Simulation summary

With ωB97X-D3(BJ), we obtain for gaseous GeH3(iBu) (name: isobutylgermane) a stockholder (Hirshfeld) charge on Ge of 0.27 e, a Hirshfeld atomic charge of each terminal H bound to the Ge centre of -0.07 e and a Hirshfeld charge on the isobutyl ligand of -0.06 e.
Calculations on gaseous GeMeF2⁻ (singlet, anion of: difluoro(methyl)germanium) with ωB97X-D3(BJ) yield a stockholder (Hirshfeld) charge on Ge of 0.00 e, a methyl ligand charge (Hirshfeld) of -0.28 e and a Hirshfeld charge q(F) per atom of -0.36 e.
With ωB97X-D3(BJ), we obtain for gaseous GeHBr⁺ (doublet, cation of: bromogermylene) a stockholder (Hirshfeld) charge on Ge of 0.74 e, a stockholder (Hirshfeld) charge on H of 0.07 e, a stockholder (Hirshfeld) charge on Br of 0.19 e, a Hirshfeld atomic spin population of germanium of 0.62, a Hirshfeld atomic spin population of hydrogen of 0.18 and a Hirshfeld atomic spin population of bromine of 0.20.
Calculations on gaseous Ge(OH)3 (name: trihydroxogermanium) with ωB97X-D3(BJ) yield a stockholder (Hirshfeld) charge on Ge of 0.48 e, a q$_{Hirshfeld}$ per OH ligand of -0.16 e, a Hirshfeld atomic spin population of germanium of 0.62 and an integrated spin density per hydroxyl ligand (Hirshfeld partitioning) of 0.12.
With ωB97X-D3(BJ), we obtain for gaseous GeH2(AsH3)⁻ (doublet, rearranged, anion of: (arsine)dihydridogermanium) a stockholder (Hirshfeld) charge on Ge of -0.32 e and a Hirshfeld atomic spin population of germanium of 0.29.
With ωB97X-D3(BJ), we obtain for gaseous GeF4(PH3)⁻ (doublet, in loosely held pieces, anion of: tetrafluoro(phosphine)germanium) a stockholder (Hirshfeld) charge on Ge of 0.35 e, a Hirshfeld q$_{min}$(F) of -0.35 e, a Hirshfeld charge of the most positive fluorine atom of -0.30 e, a Hirshfeld atomic spin population of germanium of 0.62, a lowest Hirshfeld spin population among the fluorine atoms of 0.04 and a highest Hirshfeld-partitioned spin population at a single F center of 0.15.
Calculations on gaseous GeI4 (name: germanium tetraiodide) with ωB97X-D3(BJ) yield a stockholder (Hirshfeld) charge on Ge of 0.21 e and a Hirshfeld charge q(I) per atom of -0.05 e.
Calculations on gaseous GeMe3(NEtMe) (name: (ethylmethylamino)trimethylgermane) with ωB97X-D3(BJ) yield a stockholder (Hirshfeld) charge on Ge of 0.43 e, a least positive q$_{Hirshfeld}$ on one Me ligand of -0.10 e, a most positive Hirshfeld charge of an individual coordinated methyl group of -0.09 e and a net Hirshfeld charge on the ethylmethylamide ligand of -0.15 e.
With ωB97X-D3(BJ), we obtain for gaseous GeF4(OH2)⁺ (doublet, in loosely held pieces, cation of: aquatetrafluorogermanium) (remark: DFT may falsely share the charge between the ion's pieces) a stockholder (Hirshfeld) charge on Ge of 0.86 e, a Hirshfeld q$_{min}$(F) of -0.14 e, a Hirshfeld charge of the most positive fluorine atom of -0.11 e, a Hirshfeld atomic spin population of germanium of 0.00 and a Hirshfeld spin population per F atom of 0.00.
Calculations on gaseous GeHFCl2⁻ (doublet, anion of: dichlorofluorogermane) with ωB97X-D3(BJ) yield a stockholder (Hirshfeld) charge on Ge of 0.20 e, a stockholder (Hirshfeld) charge on H of -0.10 e, a stockholder (Hirshfeld) charge on F of -0.30 e, a Hirshfeld charge q(Cl) per atom of -0.40 e, a Hirshfeld atomic spin population of germanium of 0.52 and a Hirshfeld atomic spin population of hydrogen of 0.07.
With ωB97X-D3(BJ), we obtain for gaseous GeF2(NH2)⁺ (singlet, cation of: amidodifluorogermanium) a stockholder (Hirshfeld) charge on Ge of 1.01 e, a Hirshfeld charge q(F) per atom of -0.11 e and an amido ligand charge (Hirshfeld) of 0.20 e.
Calculations on gaseous GeClI3 (name: chlorotriiodogermane) with ωB97X-D3(BJ) yield a stockholder (Hirshfeld) charge on Ge of 0.26 e, a stockholder (Hirshfeld) charge on Cl of -0.13 e and a Hirshfeld charge q(I) per atom of -0.04 e.
Calculations on gaseous GeF4(OMe2)⁻ (doublet, in loosely held pieces, anion of: (dimethyl ether)tetrafluorogermanium) with ωB97X-D3(BJ) yield a stockholder (Hirshfeld) charge on Ge of 0.36 e, a Hirshfeld q$_{min}$(F) of -0.35 e, a Hirshfeld charge of the most positive fluorine atom of -0.29 e, a Hirshfeld atomic spin population of germanium of 0.62, a lowest Hirshfeld spin population among the fluorine atoms of 0.04 and a highest Hirshfeld-partitioned spin population at a single F center of 0.15.
Calculations on gaseous Ge(O)H (name: hydridooxogermanium) with ωB97X-D3(BJ) yield a stockholder (Hirshfeld) charge on Ge of 0.41 e, a stockholder (Hirshfeld) charge on O of -0.38 e, a stockholder (Hirshfeld) charge on H of -0.02 e, a Hirshfeld atomic spin population of germanium of 0.44, a Hirshfeld atomic spin population of oxygen of 0.37 and a Hirshfeld atomic spin population of hydrogen of 0.19.
With ωB97X-D3(BJ), we obtain for gaseous GeHMe⁻ (doublet, anion of: hydrido(methyl)germanium) a stockholder (Hirshfeld) charge on Ge of -0.49 e, a Hirshfeld charge on the terminal H atom bonded to the central Ge of -0.18 e, a methyl ligand charge (Hirshfeld) of -0.33 e, a Hirshfeld atomic spin population of germanium of 0.88, a Hirshfeld spin density on the terminal H of the central Ge atom of 0.03 and a Hirshfeld spin population on CH₃ of 0.09.
Calculations on gaseous Ge(SH)2⁻ (doublet, anion of: bis(sulfanyl)germanium) with ωB97X-D3(BJ) yield a stockholder (Hirshfeld) charge on Ge of -0.28 e, a q$_{Hirshfeld}$ per SH ligand of -0.36 e, a Hirshfeld atomic spin population of germanium of 0.82 and a Hirshfeld spin population on each sulfanyl ligand of 0.09.